{"formula": "SrIr4In2Ge4", "sg": "I-42m", "case": "(112) surface", "xc": "r²SCAN", "remark": "may be polar", "surface formation energy [J/m2]": 1.4}
{"formula": "Ge3Se4", "sg": "C2/m", "case": "(40-1) surface plane", "xc": "r2SCAN+rVV10", "surface formation energy [J/m2]": 0.3}
{"formula": "Sr3Pd4Sb4", "sg": "Immm", "case": "(100) surface", "xc": "r²SCAN", "surface formation energy [J/m2]": 0.6}
{"formula": "Ga4SnBi2Te", "sg": "I-42m", "case": "(101) surface plane", "xc": "r2SCAN+rVV10", "surface formation energy [J/m2]": 0.6}
{"formula": "CdZnGe2P4", "sg": "I-4", "case": "(101) surface", "xc": "r²SCAN", "surface formation energy [J/m2]": 0.8}
{"formula": "nickel orthoarsenate", "sg": "Cmce", "case": "(131) surface plane", "xc": "r²SCAN", "surface formation energy [J/m2]": 1.2}
{"formula": "Zr3Si", "sg": "P4_2/n", "case": "(100) surface plane", "xc": "r2SCAN+rVV10", "surface formation energy [J/m2]": 2.2}
{"formula": "BaAl5", "sg": "P6/mmm", "case": "(21-30) surface", "xc": "r2SCAN+rVV10", "surface formation energy [J/m2]": 0.9}
{"formula": "Cu3GeS4", "sg": "I-42m", "case": "(102) surface", "xc": "r²SCAN", "surface formation energy [J/m2]": 0.6}
{"formula": "Ti4NiAl11", "sg": "P4mm", "case": "(001) surface plane", "xc": "r²SCAN", "surface formation energy [J/m2]": 1.6}
{"formula": "Sr2La8SnSi5O26", "sg": "P1", "case": "(1-10) surface plane", "xc": "r²SCAN", "surface formation energy [J/m2]": 1.1}
{"formula": "cubic SrSnO3", "sg": "Pm-3m", "case": "(100) surface", "xc": "r2SCAN+rVV10", "surface formation energy [J/m2]": 1.4}